Within DFT (LDA), ZrO2 in space group Pca2₁ (No. 29) ((001)-oriented film, ε = +3% (biaxial), monodomain, x1 along the long cell axis, x3 along P referenced to fluorite) (remark: not checked against measurements) is found to have an elastic constant C44 of 81 GPa, an elastic constant C55 of 70 GPa and an elastic constant C66 of 98 GPa. polar orthorhombic (Pca21) ZrO2 with Ga on 3.12% of the cation sites and F on 1.56% of the anion sites (no applied stress, random alloy modelled by one Zr31GaO63F SQS, single-domain, axis convention: 1 the longest axis, 3 parallel to P on the fluorite-referenced branch) was studied in r2SCAN+rVV10 (remark: not checked against measurements), where its elastic constant C44 equals 82 GPa, its elastic constant C55 equals 82 GPa and its elastic constant C66 equals 119 GPa. Within r2SCAN+rVV10, polar o-Hf0.5Zr0.5O2 with 6.25% of the cations replaced by Mg and 3.12% of the O sites left vacant as compensation (no applied stress, random alloy modelled by one Hf15Zr15Mg2O62 SQS, single-domain, axis convention: 1 the longest axis, 3 parallel to P on the fluorite-referenced branch) (remark: not checked against measurements) is found to have an elastic constant C44 of 76 GPa, an elastic constant C55 of 78 GPa and an elastic constant C66 of 104 GPa. ZrO2 (polar orthorhombic, No. 29) doped with Lu and Ta on 12.5% and 12.5% of the cation sites respectively (no applied stress, random alloy modelled by one Zr24Lu4Ta4O64 SQS, single-domain, axis convention: 1 the longest axis, 3 parallel to P on the fluorite-referenced branch) was studied in DFT-r2SCAN (remark: not checked against measurements), where its elastic constant C44 equals 84 GPa, its elastic constant C55 equals 78 GPa and its elastic constant C66 equals 117 GPa. polar orthorhombic (space group No. 29) Hf0.5Zr0.5O2 co-substituted with Y (3.12% of cation sites) and Ga (3.12% of cation sites) plus compensating O-site vacancies (1.56% of O sites) (no applied stress, random alloy modelled by one Hf15Zr15YGaO63 SQS, single-domain, axis convention: 1 the longest axis, 3 parallel to P on the fluorite-referenced branch) was studied in DFT-r2SCAN (remark: not checked against measurements), where its elastic constant C44 equals 79 GPa, its elastic constant C55 equals 73 GPa and its elastic constant C66 equals 112 GPa. ZrO2:Ce (Pca2₁, Ce on 6.25% of cation sites) ((111) layer strained biaxially by +1%, random alloy modelled by a single Zr30Ce2O64 SQS, no domain walls, long axis as 1 and polarization direction as 3, fluorite taken as the nonpolar reference) was studied in r2SCAN+rVV10 (remark: not checked against measurements), where its elastic constant C44 equals 82 GPa, its elastic constant C55 equals 76 GPa and its elastic constant C66 equals 111 GPa. polar o-Hf0.5Zr0.5O2 with 6.25% of the cations replaced by Sc and 1.56% of the O sites left vacant as compensation ((111) layer strained biaxially by +2%, random alloy modelled by a single Hf15Zr15Sc2O63 SQS, no domain walls, long axis as 1 and polarization direction as 3, fluorite taken as the nonpolar reference) was studied in DFT (LDA) (remark: not checked against measurements), where its elastic constant C44 equals 76 GPa, its elastic constant C55 equals 70 GPa and its elastic constant C66 equals 107 GPa. polar o-HfO2 with 6.25% of the cations replaced by Sr and 3.12% of the O sites left vacant as compensation ((001) layer strained biaxially by -2%, random alloy modelled by a single Hf30Sr2O62 SQS, no domain walls, long axis as 1 and polarization direction as 3, fluorite taken as the nonpolar reference) was studied in r2SCAN+rVV10 (remark: not checked against measurements), where its elastic constant C44 equals 96 GPa, its elastic constant C55 equals 93 GPa and its elastic constant C66 equals 127 GPa. Within r2SCAN+rVV10, polar o-Hf0.5Zr0.5O2 with 6.25% of the cations replaced by Sb and 1.56% of the O sites left vacant as compensation (no applied stress, random alloy modelled by one Hf15Zr15Sb2O63 SQS, single-domain, axis convention: 1 the longest axis, 3 parallel to P on the fluorite-referenced branch) (remark: not checked against measurements) is found to have an elastic constant C44 of 89 GPa, an elastic constant C55 of 87 GPa and an elastic constant C66 of 119 GPa. Within DFT-PBEsol, polar o-Hf0.5Zr0.5O2 with 6.25% of the cations replaced by Mg and 3.12% of the O sites left vacant as compensation ((001) layer strained biaxially by -2%, random alloy modelled by a single Hf15Zr15Mg2O62 SQS, no domain walls, long axis as 1 and polarization direction as 3, fluorite taken as the nonpolar reference) (remark: not checked against measurements) is found to have an elastic constant C44 of 68 GPa, an elastic constant C55 of 79 GPa and an elastic constant C66 of 109 GPa. Within DFT-r2SCAN, polar o-Hf0.5Zr0.5O2 with 6.25% of the cations replaced by Dy and 1.56% of the O sites left vacant as compensation (no applied stress, random alloy modelled by one Hf15Zr15Dy2O63 SQS, single-domain, axis convention: 1 the longest axis, 3 parallel to P on the fluorite-referenced branch) (remark: not checked against measurements) is found to have an elastic constant C44 of 85 GPa, an elastic constant C55 of 77 GPa and an elastic constant C66 of 113 GPa. Within DFT-r2SCAN, polar orthorhombic (Pca21) Hf0.5Zr0.5O2 with Fe on 6.25% of the cation sites and compensating vacancies on 1.56% of the O sites (stress-free, one quasi-random Hf15Zr15Fe2O63 cell, single domain, axis 1 the long one and 3 along the polarization as counted from fluorite) (remark: not checked against measurements) is found to have an elastic constant C44 of 79 GPa, an elastic constant C55 of 72 GPa and an elastic constant C66 of 111 GPa. polar o-ZrO2 with 6.25% of the cations replaced by Lu and 1.56% of the O sites left vacant as compensation ((111) layer strained biaxially by 0%, random alloy modelled by a single Zr30Lu2O63 SQS, no domain walls, long axis as 1 and polarization direction as 3, fluorite taken as the nonpolar reference) was studied in DFT (LDA) (remark: not checked against measurements), where its elastic constant C44 equals 80 GPa, its elastic constant C55 equals 82 GPa and its elastic constant C66 equals 116 GPa. Hf0.5Zr0.5O2 (polar orthorhombic, No. 29) doped with La and Ta on 3.12% and 3.12% of the cation sites respectively (no applied stress, random alloy modelled by one Hf15Zr15LaTaO64 SQS, single-domain, axis convention: 1 the longest axis, 3 parallel to P on the fluorite-referenced branch) was studied in DFT-PBEsol (remark: not checked against measurements), where its elastic constant C44 equals 84 GPa, its elastic constant C55 equals 84 GPa and its elastic constant C66 equals 122 GPa. polar orthorhombic (Pca21) ZrO2 with Pb on 3.12% of the cation sites and compensating vacancies on 1.56% of the O sites (stress-free, one quasi-random Zr31PbO63 cell, single domain, axis 1 the long one and 3 along the polarization as counted from fluorite) was studied in DFT-HSE06 (remark: not checked against measurements), where its elastic constant C44 equals 85 GPa, its elastic constant C55 equals 76 GPa and its elastic constant C66 equals 110 GPa. polar orthorhombic (Pca21) ZrO2 with Ga on 3.12% of the cation sites, Sc on 3.12% of the cation sites and compensating vacancies on 1.56% of the O sites (stress-free, one quasi-random Zr30GaScO63 cell, single domain, axis 1 the long one and 3 along the polarization as counted from fluorite) was studied in DFT (LDA) (remark: not checked against measurements), where its elastic constant C44 equals 74 GPa, its elastic constant C55 equals 76 GPa and its elastic constant C66 equals 114 GPa. Hf0.5Zr0.5O2 in space group Pca2₁ (No. 29) ((101) layer strained biaxially by +2%, random alloy modelled by a single Hf16Zr16O64 SQS, no domain walls, long axis as 1 and polarization direction as 3, fluorite taken as the nonpolar reference) was studied in DFT-PBEsol (remark: not checked against measurements), where its elastic constant C44 equals 78 GPa, its elastic constant C55 equals 69 GPa and its elastic constant C66 equals 110 GPa. polar orthorhombic (Pca21) ZrO2 with Cr on 12.5% of the cation sites and compensating vacancies on 3.12% of the O sites (stress-free, one quasi-random Zr28Cr4O62 cell, single domain, axis 1 the long one and 3 along the polarization as counted from fluorite) was studied in DFT-HSE06 (remark: not checked against measurements), where its elastic constant C44 equals 73 GPa, its elastic constant C55 equals 61 GPa and its elastic constant C66 equals 91 GPa. ZrO2 (polar orthorhombic, No. 29) doped with Gd and Ta on 12.5% and 12.5% of the cation sites respectively (no applied stress, random alloy modelled by one Zr24Gd4Ta4O64 SQS, single-domain, axis convention: 1 the longest axis, 3 parallel to P on the fluorite-referenced branch) was studied in DFT-HSE06 (remark: not checked against measurements), where its elastic constant C44 equals 80 GPa, its elastic constant C55 equals 59 GPa and its elastic constant C66 equals 106 GPa. polar o-ZrO2 with 6.25% of the cations replaced by Er and 1.56% of the O sites left vacant as compensation ((001) layer strained biaxially by +2%, random alloy modelled by a single Zr30Er2O63 SQS, no domain walls, long axis as 1 and polarization direction as 3, fluorite taken as the nonpolar reference) was studied in DFT (LDA) (remark: not checked against measurements), where its elastic constant C44 equals 78 GPa, its elastic constant C55 equals 70 GPa and its elastic constant C66 equals 98 GPa. polar o-Hf0.5Zr0.5O2 with 6.25% of the cations replaced by Gd and 1.56% of the O sites left vacant as compensation ((111) layer strained biaxially by -2%, random alloy modelled by a single Hf15Zr15Gd2O63 SQS, no domain walls, long axis as 1 and polarization direction as 3, fluorite taken as the nonpolar reference) was studied in DFT-r2SCAN (remark: not checked against measurements), where its elastic constant C44 equals 86 GPa, its elastic constant C55 equals 81 GPa and its elastic constant C66 equals 119 GPa. Hf0.5Zr0.5O2:Ti (Pca2₁, Ti on 6.25% of cation sites) ((111) layer strained biaxially by +2%, random alloy modelled by a single Hf15Zr15Ti2O64 SQS, no domain walls, long axis as 1 and polarization direction as 3, fluorite taken as the nonpolar reference) was studied in DFT-PBEsol (remark: not checked against measurements), where its elastic constant C44 equals 76 GPa, its elastic constant C55 equals 53 GPa and its elastic constant C66 equals 100 GPa. polar orthorhombic (Pca21) Hf0.5Zr0.5O2 with Y on 6.25% of the cation sites and compensating vacancies on 1.56% of the O sites ((001) film at +1% biaxial strain, one quasi-random Hf15Zr15Y2O63 cell, single domain, axis 1 the long one and 3 along the polarization as counted from fluorite) was studied in DFT (LDA) (remark: not checked against measurements), where its elastic constant C44 equals 84 GPa, its elastic constant C55 equals 80 GPa and its elastic constant C66 equals 113 GPa. ZrO2:Sn (Pca2₁, Sn on 18.8% of cation sites) (no applied stress, random alloy modelled by one Zr26Sn6O64 SQS, single-domain, axis convention: 1 the longest axis, 3 parallel to P on the fluorite-referenced branch) was studied in DFT-r2SCAN (remark: not checked against measurements), where its elastic constant C44 equals 83 GPa, its elastic constant C55 equals 50 GPa and its elastic constant C66 equals 102 GPa.